formula	case	method	remark	result
a 5-layer stack of BN in Ab Ca Ab Ba Ab stacking	sites lettered from the bottom, anions in capitals	HSE06 on r2SCAN+rVV10 geometries	not checked against measurements	CB edge position (M point) vs. top vacuum level -1.030 eV; share of the CBM partial charge density in layer 1 from the bottom 2 %; share of the CBM partial charge density in layer 2 from the bottom 13 %; share of the CBM partial charge density in layer 3 from the bottom 32 %; share of the CBM partial charge density in layer 4 from the bottom 40 %; share of the CBM partial charge density in layer 5 from the bottom 12 %
5-layer stack of WSe2 in AbA BcB CbC BcB CaC stacking	bottom-up stacking notation, uppercase anions	HSE06 on r2SCAN+rVV10 geometries	not checked against measurements	conduction band minimum at 0.53 of the way along Γ–K relative to the top vacuum level -3.669 eV; share of the CBM partial charge density in layer 1 from the bottom 10 %; share of the CBM partial charge density in layer 2 from the bottom 26 %; share of the CBM partial charge density in layer 3 from the bottom 36 %; share of the CBM partial charge density in layer 4 from the bottom 23 %; share of the CBM partial charge density in layer 5 from the bottom 5 %
5-layer stack of MoS2 in AbA BaB AcA CaC AcA stacking	bottom-up stacking notation, uppercase anions	r2SCAN+rVV10	not checked against measurements	CBM at K vs. vacuum (top surface) -4.444 eV; share of the CBM partial charge density in layer 1 from the bottom 0.00 %; share of the CBM partial charge density in layer 2 from the bottom 100 %; share of the CBM partial charge density in layer 3 from the bottom 0.00 %; share of the CBM partial charge density in layer 4 from the bottom 0.00 %; share of the CBM partial charge density in layer 5 from the bottom 0.00 %